Simulation summary

compound & space group & system & theory & remark & result \\
\hline
cubic K$_3$Bi & - & Cu$_{i}^{0}$, 32-atom cell & r²SCAN+rVV10 & doubtful: the moment doesn't fit the electron count, so bands are partly filled on this k-mesh & net spin moment of the cell 0.500 μB; largest spin moment on one atom 0.039 μB \\
Pt3Pd & P63/mmc & - & DFT-PBEsol & - & elastic constant C33 374.8 GPa; elastic constant C44 30.80 GPa; Poisson's ratio (Hill average) 0.392; longitudinal speed of sound in a polycrystal 4.250 km/s; transverse speed of sound in a polycrystal 1.794 km/s; elastic Debye temperature 245.1 K \\
MoPt$_2$Si$_3$ & Pmc2$_1$, No. 26 & Ir$_{Pt}$ (10-fold site), 1 in 8 & DFT-PBEsol & - & density of states within about 0.4 eV of the Fermi level 0.195 states/eV per atom \\
La$_8$Ge$_3$AsTe$_4$ & R$\bar{3}$m, No. 166 & V$_{Te}^{0}$ (site 2 of 2), 32-atom cell, from the pure elements & r²SCAN+rVV10 & - & defect formation energy 4.67 eV \\
Pb3S2Br2 & C2/m & (110) surface, 8.0 Å film & sX-LDA & - & calculated band gap 2.54 eV \\
Ga$_3$Al$_2$N$_2$SbP$_2$ & Cm, No. 8 & - & DFT-HSE06 & doubtful: it includes the strain energy of another functional's geometry & energy of formation -0.39 eV/atom \\
elpasolite K$_2$NaCrF$_6$ (1 1 0) surface & - & 5.8 Å film & MACE-MPA-0 (machine-learned potential) & - & surface energy 0.51 J/m2 \\
Y$_2$HfO$_5$ (0 0 1) surface & Cmcm, No. 63 & 10.8 Å film & DFT-r2SCAN & - & ionization energy 4.70 eV \\
Sr2RuCuO6 & I4/m & - & MACE-MPA-0 (machine-learned potential) & - & volume 12.5 Å³/atom \\
FeCoPd2 & I4/mmm & - & DFT-HSE06 & - & density of states within about 0.2 eV of the Fermi level 0.298 states/eV per atom; spin polarisation near the Fermi level -39.06 %; largest spin moment on one atom 3.576 μB \\
CV$_2$ & P$\bar{3}$m1, No. 164 & - & optPBE-vdW & - & density of states within about 0.4 eV of the Fermi level 0.645 states/eV per atom \\
Co$_2$NiCuAl$_4$ & P4mm, No. 99 & Mn$_{Ni}$, 1 in 4 & DFT-PBEsol & - & density of states within about 0.4 eV of the Fermi level 0.442 states/eV per atom; net spin moment of the cell 0.000 μB; largest spin moment on one atom 0.000 μB \\